DFT results

Q: What does r2SCAN give for interstitial N in HfZrO4 in Pc (polar orthorhombic phase, Hf and Zr in alternate (001) planes, charge +3, C1 symmetry)?
A: The average distance between the defect N atom and 3 neighboring O atoms is 1.425 Å and the total spin magnetic moment is 0 μB.

Q: What does HSE06-D3(BJ)//r2SCAN+rVV10 give for the reaction Ru(tmm)(CO)3 → Ru(tmm)(CO)2* + CO (Ru(tmm)(CO)3 = tricarbonyl(trimethylenemethane)ruthenium) at a full inhibitor layer of benzotriazole (bound by benzotriazole + OH* → C6H4N3* + H2O; 2.1 per nm²) on amorphous SiO2 with 4.1 OH per nm² (1.45 nm² cell) (remark: not checked against measurements; one patch of a glass that a learned potential made; the slab has a lower form)?
A: The energy of the adsorbed products relative to the separated reactants is 0.96 eV and the reaction energy from the separated reactants to the separated products is 1.20 eV.

Q: What does PBE0-D3(BJ)/SMD//B3LYP-D4 with no outer waters and a literature proton hydration energy give for the aqueous half-reaction [IrCl(H2O)5]³⁺ + e⁻ ⇌ [IrCl(H2O)5]²⁺ (remark: the same calculation in ωB97M-V/SMD missed its lab check; the method's mean absolute error on like measurements is 0.38 V; a structure keeps a stray imaginary mode)?
A: The E⁰ vs. standard hydrogen electrode is 2.63 V.

Q: What does ωB97M-V//r2SCAN+rVV10 give for the reaction GaCl3* → Ga vacancy + GaCl3(g) at a top Ga atom (originally bonded to 5 F) on amorphous GaF3 (a-GaF3) (1.39 nm² cell) (remark: not checked against measurements; one site of one small amorphous model)?
A: The energy required for desorption of the etch product is 2.25 eV.

Task: estimate the PBEsol result for Ta segregated at the Σ9 (221)[1-10] symmetric tilt grain boundary in fcc Cu (one solute atom per 0.77 nm²) (remark: only its sign in r2SCAN was checked against measurements).
Answer: change in ideal work of separation per segregant atom, Rice-Wang thermodynamic model, segregant at its most favourable site on either fracture surface (negative if embrittling) 0.01 eV

Task: estimate the r2SCAN+rVV10 result for a Cl atom (in Cl3Si; bonded to Si) of reacted SiCl4 (split into Cl3Si (on Hf and O) and Cl (on Hf)) on hydroxylated monoclinic HfO2(-111) surface (2.3 terminal OH/nm², 2.3 bridging OH/nm²) (coverage 0.76 per nm²) (remark: other products may be lower).
Answer: Cl-Si bond distance 2.12 Å and vertical position with respect to the top non-H surface atom prior to adsorption 2.7 Å

Q: What does r2SCAN+rVV10 give for the etch step Cl2(g) → Cl (on 1 O) + Cl (on 3 Y) (Cl2 breaking its Cl-Cl bond) on bare bixbyite Y2O3(111) (1.94 nm² cell)?
A: The E_HOMO (slab, before reaction, vs. vacuum) is -5.72 eV, the slab LUMO energy vs. vacuum before the reaction step is -2.22 eV and the change Δp in the outward component of the cell's electric dipole moment from the starting surface to the final state with products adsorbed is -0.26 e Å.

Q: What does r2SCAN give for the Zn(Cu) defect in cuprite Cu2O (in its lowest form at each charge) (remark: not checked against measurements)?
A: The relaxation volume in charge state 0 is 1.8 Å3.

Q: What does RPBE give for the Mo(i) defect in Mo3Si in Pm-3n, cubic (remark: the same calculation in r2SCAN missed its lab check on diffusion in compounds; its lowest form is Mo on Si's site plus Si interstitial)?
A: The activation energy for migration is 0.80 eV, the activation energy for diffusion (formation + migration), stoichiometric crystal at 300 °C is 7.76 eV and the diffusion barrier with the lowest metastable state along the pathway as the energy zero is 0.52 eV.

Task: estimate the HSE06 on r2SCAN+rVV10 geometries result for Ti-substituted ZrO2 (monoclinic, P21/c) with a Ti cation fraction of 3.12% (stress-free, one quasi-random Zr31TiO64 cell) (remark: not checked against measurements).
Answer: ΔE relative to the polar Pca2_1 phase -63.1 meV per formula unit

Q: What does r2SCAN+rVV10 with HSE06 band edges + a polaron self-interaction correction give for the Sr(In) defect in zinc-blende InP in F-43m, cubic (in the growth that favours it most, with chemical potentials relative to the elements of -2.46 eV for Sr and -0.47 eV for In) (remark: not checked against measurements)?
A: The defect formation energy of the 0 charge state for EF at the valence band edge is 2.55 eV.

Q: What does RPBE//r2SCAN+rVV10 give for the etch step (*N)2(*NH)Si(NH2) + COF2(g) → (*N)2(*NH)SiF + NH2(COF)(g) (COF2 replacing NH2) on β-Si3N4(0001) terminated with 6.0 NH2/nm² and 6.0 NH/nm² (1.50 nm² cell) (remark: r2SCAN+rVV10 missed its lab check on barriers; a barrierless path may exist)?
A: The barrier height measured from the adsorbed state is 0.73 eV, the energy of the TS referenced to the separated reactants is 0.83 eV, the reverse activation barrier relative to the adsorbed products is 2.68 eV and the highest overall barrier between any state and a later state, with the desorption step counted is 0.83 eV.

Task: estimate the harmonic transition-state theory on rev-vdW-DF2 result for Ti(CH3)2* → Ti(CH3)* + CH3* on Si-terminated C54-TiSi2(111) (remark: this method missed its lab check on barriers; the saddle is mainly another motion than the bond's breaking).
Answer: log10 k_fwd (s⁻¹) at 200 °C 7.9, log10 k_fwd (s⁻¹) at 300 °C 8.8, log10 k_fwd (s⁻¹) at 400 °C 9.4 and lg(k_rev/s⁻¹) at 300 °C, site-normalised, unit coverages 5.0

Task: estimate the r2SCAN result for the H(i)–O(i) complex in α-Al2O3 (charge -1, C1 symmetry, local vibrational mode: the highest of 5, mainly a stretch of O-H) (remark: rough, as the stretch pulls hard on its neighbours).
Answer: harmonic vibrational frequency 3038 cm⁻¹, harmonic mode frequency ω (80-site supercell, Brillouin zone sampled at one point) 2961 cm⁻¹, harmonic frequency with the defect's H replaced by D 2213 cm⁻¹ and harmonic vibrational frequency with ¹⁸O substituted for ¹⁶O at an O site 0.99 Å from the defect H atom 3029 cm⁻¹

Task: estimate the r2SCAN result for an ordered alloy with Sc on 1 of 8 Al sites in AlN in P63mc, hexagonal (wurtzite structure, neutral Al7ScN8 cell of symmetry P3m1, in tension along [0001], other stresses relaxed).
Answer: length of the most stretched Al–N bond at 12.5% tensile strain 2.165 Å, length of the most stretched Al–N bond at 15% tensile strain 2.320 Å, length of the most stretched Al–N bond at 15.6% tensile strain 2.381 Å and length of the most stretched Al–N bond at 16% tensile strain 2.387 Å

Task: estimate the B3LYP-D4/C-PCM result for Si–N bond cleavage in Si(NH2)2(OH)-NH2 (silicon nitride cluster model) via acid hydrolysis with aqueous H3O⁺ (3 further explicit waters, etchant at 1 mol/L, associative path) (remark: this method missed its lab check; ωB97M-V's Si-N barriers are far below those from measured etch rates).
Answer: free energy difference at 25 °C between the two points that fix the ωB97M-V barrier (upper minus lower) 21.2 kJ/mol

Q: What does r2SCAN give for zinc blende AlN with Sb on 25% of the cation sites (stress-free, one quasi-random Al36Sb12N48 cell) (remark: not checked against measurements)?
A: The lattice constant a is 4.568 Å.

Task: estimate the RPBE//rev-vdW-DF2 result for SiIOCH(CH2N(CH3)2)(CH3) on Si-terminated NiSi2(111) (remark: the same calculation in rev-vdW-DF2 missed its lab check).
Answer: formation energy (against CH4(g), NH3(g), H2O(g), SiH4(g), HI(g) and H2(g)) 4.93 eV

Q: What does scalar-relativistic r2SCAN give for the Ti + Pt system (two neutral atoms in free space) (lowest electronic state found, head-on collision, by centre-of-mass energy) (remark: not checked against measurements)?
A: The distance of closest approach at 300 eV is 0.853 Å, the distance of closest approach at 1000 eV is 0.636 Å and the distance of closest approach at 3000 eV is 0.4544 Å.

Q: What does PBEsol give for the Σ19 (532)[-111] symmetric tilt grain boundary in fcc Ag (remark: the same calculation in r2SCAN missed its lab check)?
A: The γGB is 0.658 J/m².

Q: What does LAK on r2SCAN geometries give for a Zn atom (bonded to 4 O; 2.85 Å from the defect) at interstitial H (charge -1; as H on metal; nearest metals Zn at 1.6 Å, Zn at 1.7 Å, Zn at 2.7 Å, Zn at 2.7 Å and Zn at 2.8 Å) in amorphous In-Zn oxide (In:Zn = 1:5) (remark: such values missed their lab check; a learned potential made the glass; usually not the lowest form at this charge)?
A: The ⁶⁷Zn C_Q is 16.2 MHz.

Task: estimate the r2SCAN-D4/SMD//B3LYP-D4 result for the aqueous hydrolysis of the silicon model compound Si(SiH3)F2-SiH3 at the Si-Si bond (3 further explicit waters, in pure water, associative path) (remark: this method missed its lab check; in ωB97M-V/SMD it lies below a neighboring minimum, so is no barrier from that side).
Answer: ΔG(TS3, 3 H transfers) vs. separated reactants at 25 °C 48.1 kJ/mol

Task: estimate the rev-vdW-DF2 result for the direct conversion of solid Nb2Cl10 into Nb2Cl10 vapor (molecular crystal, space group P21/c, 2 formula units per primitive cell) (remark: this method missed its lab check on differences between like compounds; this functional's sublimation energies depend on the pseudopotentials).
Answer: static sublimation energy without vibrational contributions 121.6 kJ/mol, latent heat of sublimation at 298 K 116.6 kJ/mol, cohesive energy of the crystal relative to unrelaxed molecules 122.0 kJ/mol and intramolecular energy change on going from the crystal conformation to the relaxed gas-phase conformation -0.4 kJ/mol

Q: What does rev-vdW-DF2 give for Ru(CH3C(CH)C(CH2)CH3)(CO)3 adsorbed on Ru(10-15)?
A: The longest C-O bond length in the adsorbate is 1.23 Å.

Q: What does optB88-vdW//rev-vdW-DF2 give for CH3NH2 dissociation into CH3 and NH2 on the Si-terminated (011) surface of MnP-type RhSi (lattice axes b < a < c) (remark: the same calculation in rev-vdW-DF2 missed its lab check)?
A: The barrier height from the adsorbed reactant to the transition state is 1.74 eV and the Ea,app (from the gas-phase reactant) is 0.29 eV.

Q: What does optB88-vdW//r2SCAN+rVV10 give for the reaction WF6 → WF5* + F* at a full inhibitor layer of acetylacetone (enol) (bound by Hacac → C5H7O2* + ½ H2; 3.4 per nm²) on bare TiN(100) slab (1.78 nm² cell) (remark: not checked against measurements; its electronic state is in doubt; the adsorbed precursor is ionized, so this holds only at about one per cell)?
A: The barrier height measured from the adsorbed state is 2.32 eV.

Q: What does DD-r2SCAN + one-dimensional multiphonon theory with HSE06 coupling give for the Ni(C) defect in diamond (C) (net spin 3 μB at charge -1 and 2 μB at charge -2) (remark: the carrier changes its orbital on the way; from an extrapolated curve; other routes probably dominate; such values missed their lab check badly, and real capture can be far faster)?
A: The direct multiphonon electron capture cross-section at 300 K, charge state -1 is 2.4e-22 cm².

Task: estimate the HSE06 (partly with r2SCAN force constants) + T-matrix and Boltzmann transport result for the H(i) defect in cubic AlP (charge +1, no free-carrier scattering, 1e20 defects/cm³) (remark: the same calculation in r2SCAN missed its lab check on dopants that give free carriers; the defect's scattering is probably a little low; rough, as an atom is too loosely held to be harmonic).
Answer: kL (T = 200 K) 57.5 W/mK, kL (T = 400 K) 34.9 W/mK and kL (T = 600 K) 25.2 W/mK

Task: estimate the r2SCAN result for an O atom (bonded to 3 Ga; 3.49 Å from the defect) at an O vacancy (charge +2; the missing O was bonded to 2 Ga and 1 Zn; nearest metals Zn at 2.6 Å, Ga at 2.9 Å, Ga at 3.0 Å, Ga at 3.1 Å and Ga at 3.2 Å) in gallium zinc oxide (amorphous, 2 Ga per 1 Zn) (remark: such values missed their lab check; a learned potential made the glass).
Answer: C_Q(¹⁷O) 4.42 MHz and asymmetry parameter η of the electric field gradient tensor 0.70

Task: estimate the r2SCAN result for O-site vacancy in the amorphous phase of InGaZnO4 (168-atom sample no. 5, Fermi level at the conduction band minimum, against ½O2) (remark: a learned potential made the glass; not checked against measurements; corrected for the glass's own relaxation).
Answer: formation energy of the most stable site plus percolation barrier for migration, charge +2 3.30 eV

Q: What does r2SCAN+rVV10 give for a C atom (bonded to H, 2 C and Sc; one of 15 alike) of gaseous tris(cyclopentadienyl)scandium (ScCp3) (isolated molecule)?
A: The C-H bond distance is 1.08 Å, the shortest C-C bond distance is 1.41 Å, the upper end of the C–C bond-length range is 1.42 Å and the C-Sc bond distance is 2.52 Å.

Task: estimate the harmonic transition-state theory on r2SCAN+rVV10//rev-vdW-DF2 result for the elementary step Si2H6* + F* → SiH3SiH2* + HF* on hexagonal MoSi2(10-11) with Si termination (remark: the same calculation in rev-vdW-DF2 missed its lab check on barriers; a bond is so stretched that an adsorbate may be little more than its pieces).
Answer: lg(k_rev/s⁻¹) at 300 °C, site-normalised, unit coverages 1.2